r²SCAN+rVV10 predicts that wurtzite Al0.67Sc0.33N with titanium substituted on 18.8% of cation sites and a compensating cation-vacancy concentration of 6.25% of cation sites (cell and ions relaxed to zero stress, single Al20Sc16Ti9N48 SQS cell) has an effective coordination number of nitrogen of 3.9 and an average bond length lav of N of 1.989 Å.

r²SCAN+rVV10 gives rock salt Al0.67Sc0.33N with Hf on 6.25% of the cation sites and compensating vacancies on 2.08% of the cation sites (stress-free, one quasi-random Al28Sc16Hf3N48 cell) an effective coordination number of nitrogen of 5.6 and an average bond length lav of N of 2.108 Å.

r²SCAN+rVV10 gives wurtzite-structure GaN containing 4.17 at.% magnesium and 4.17 at.% titanium relative to total cations (cell and ions relaxed to zero stress, single Ga44Mg2Ti2N48 SQS cell) an effective coordination number of nitrogen of 4.0 and an average bond length lav of N of 1.947 Å.

r²SCAN+rVV10 predicts that wurtzite-structure GaN containing 33.3 at.% calcium and 16.7 at.% niobium relative to total cations (cell and ions relaxed to zero stress, single Ga24Ca16Nb8N48 SQS cell) has an effective coordination number of nitrogen of 3.1 and an average bond length lav of N of 1.993 Å.

r²SCAN+rVV10 gives zincblende Al0.75Sc0.25N with 8.33% In cation substitution (cell and ions relaxed to zero stress, single Al32Sc12In4N48 SQS cell) an effective coordination number of nitrogen of 3.8 and an average bond length lav of N of 1.950 Å.

r²SCAN+rVV10 predicts that planar-constrained hexagonal h-GaN with 8.33% of the cations replaced by Zn and 8.33% by Zr (cell and ions relaxed to zero stress, single Ga40Zn4Zr4N48 SQS cell) has an effective coordination number of nitrogen of 3.6 and an average bond length lav of N of 1.962 Å.

r²SCAN+rVV10 predicts that wurtzite-structure AlN containing 12.5 at.% magnesium and 4.17 at.% tungsten relative to total cations (cell and ions relaxed to zero stress, single Al40Mg6W2N48 SQS cell) has an effective coordination number of nitrogen of 3.8 and an average bond length lav of N of 1.902 Å.

r²SCAN+rVV10 gives wurtzite-structure AlN containing 8.33 at.% calcium and 4.17 at.% tantalum relative to total cations (cell and ions relaxed to zero stress, single Al42Ca4Ta2N48 SQS cell) an effective coordination number of nitrogen of 3.8 and an average bond length lav of N of 1.906 Å.

r²SCAN+rVV10 predicts that B1-phase AlN with Mg occupying 4.17% and Zr occupying 4.17% of cation sites (cell and ions relaxed to zero stress, single Al44Mg2Zr2N48 SQS cell) has an effective coordination number of nitrogen of 5.9 and an average bond length lav of N of 2.035 Å.

r²SCAN+rVV10 gives wurtzite AlN with Zn on 8.33% of the cation sites and Si on 8.33% of the cation sites (stress-free, one quasi-random Al40Zn4Si4N48 cell) an effective coordination number of nitrogen of 3.9 and an average bond length lav of N of 1.878 Å.

r²SCAN+rVV10 predicts that Al0.75Sc0.25N, layered hexagonal, buckling suppressed by constraint, Y dopant on 16.7% of cation sites (wz (0001) in-plane lattice, ε∥ = -2%, 1 SQS, Al28Sc12Y8N48) has an effective coordination number of nitrogen of 3.2 and an average bond length lav of N of 1.906 Å.

r²SCAN+rVV10 predicts that wurtzite Al0.75Sc0.25N with titanium substituted on 18.8% of cation sites and a compensating cation-vacancy concentration of 6.25% of cation sites (cell and ions relaxed to zero stress, single Al24Sc12Ti9N48 SQS cell) has an effective coordination number of nitrogen of 3.6 and an average bond length lav of N of 1.945 Å.

r²SCAN+rVV10 predicts that zinc blende AlN with Zn on 12.5% of the cation sites and Hf on 12.5% of the cation sites (stress-free, one quasi-random Al36Zn6Hf6N48 cell) has an effective coordination number of nitrogen of 3.9 and an average bond length lav of N of 1.924 Å.

r²SCAN+rVV10 predicts that wurtzite GaN with Mg on 12.5% of the cation sites and Mo on 4.17% of the cation sites (stress-free, one quasi-random Ga40Mg6Mo2N48 cell) has an effective coordination number of nitrogen of 3.9 and an average bond length lav of N of 1.951 Å.

r²SCAN+rVV10 gives cation-anion co-doped HfO2 (V on 12.5% of metal sites, N on 6.25% of anion sites) in the antipolar orthorhombic Pbca phase (cell and ions relaxed to zero stress, single Hf28V4O60N4 SQS cell) an effective coordination number of nitrogen of 1.0 and an average bond length lav of N of 1.634 Å.

r²SCAN+rVV10 predicts that wurtzite-structure GaN containing 8.33 at.% calcium and 8.33 at.% silicon relative to total cations (cell and ions relaxed to zero stress, single Ga40Ca4Si4N48 SQS cell) has an effective coordination number of nitrogen of 3.7 and an average bond length lav of N of 1.928 Å.

r²SCAN+rVV10 gives wurtzite-structure AlN containing 16.7 at.% boron and 16.7 at.% gadolinium relative to total cations (cell and ions relaxed to zero stress, single Al32B8Gd8N48 SQS cell) an effective coordination number of nitrogen of 2.6 and an average bond length lav of N of 1.750 Å.

r²SCAN+rVV10 gives Al0.67Sc0.33N (wurtzite), B content 12.5% of cation sites (cell and ions relaxed to zero stress, single Al26Sc16B6N48 SQS cell) an effective coordination number of nitrogen of 2.9 and an average bond length lav of N of 1.796 Å.

r²SCAN+rVV10 gives layered hexagonal (held flat) AlN with Ca on 8.33% of the cation sites and Ge on 8.33% of the cation sites (stress-free, one quasi-random Al40Ca4Ge4N48 cell) an effective coordination number of nitrogen of 4.4 and an average bond length lav of N of 1.964 Å.

r²SCAN+rVV10 predicts that wurtzite-structure AlN containing 12.5 at.% lithium and 25 at.% hafnium relative to total cations (cell and ions relaxed to zero stress, single Al30Hf12Li6N48 SQS cell) has an effective coordination number of nitrogen of 3.8 and an average bond length lav of N of 1.946 Å.

r²SCAN+rVV10 gives wurtzite AlN with Ca on 16.7% of the cation sites and Ti on 16.7% of the cation sites (stress-free, one quasi-random Al32Ca8Ti8N48 cell) an effective coordination number of nitrogen of 3.5 and an average bond length lav of N of 1.918 Å.

r²SCAN+rVV10 predicts that AlN (wurtzite, overall cation-site occupancy: Mg 25%, Hf 25%, dopants only in every other basal plane) (no applied stress or strain, modeled with an Al24Mg12Hf12N48 cell) has an effective coordination number of nitrogen of 3.8 and an average bond length lav of N of 1.976 Å.

r²SCAN+rVV10 gives cubic rocksalt (B1) Al0.83Sc0.17N with 12.5% indium substitution on the cation sublattice (cell and ions relaxed to zero stress, single Al34Sc8In6N48 SQS cell) an effective coordination number of nitrogen of 5.7 and an average bond length lav of N of 2.090 Å.

r²SCAN+rVV10 predicts that B1-phase AlN with Mg occupying 8.33% and Si occupying 8.33% of cation sites (cell and ions relaxed to zero stress, single Al40Mg4Si4N48 SQS cell) has an effective coordination number of nitrogen of 5.9 and an average bond length lav of N of 2.014 Å.